Calculated properties

Formula; Space group; System; Method; Remark; Result
CdNa2SSe3Si; #8; -; r2SCAN; -; "hole effective mass (harmonic mean over directions) 0.834 m0; E_mix (ref. Na2CdSiSe4 and Na2CdSiS4, both I-42m) 0.978 meV per atom"
B5N4As; Imm2; substitutional zinc impurity at the boron site (next to 3 N), on 1 of 25 sublattice sites; r2SCAN; doubtful: the cell isn't fully relaxed; energy of substitution 2.20 eV